Zr4W3Re5 [R-3m], (11-23) surface
functional: r²SCAN
surface energy: 3.12 J/m²

CsBeSi$_{3}$P$_{5}$ [C2/c]
functional: HSE06
theoretical least direct gap: 1.59 eV

Sc$_{2}$V$_{3}$Si$_{4}$ [Pnma]
functional: r²SCAN
density: 4.41 g/cm³
energy above competing phases: 7 meV/atom
cohesive energy: 5.30 eV/atom
states at Fermi level: 0.42 per eV per atom

Pt3Ag2 [Cmc21]
functional: r²SCAN
formation energy: -0.03 eV per atom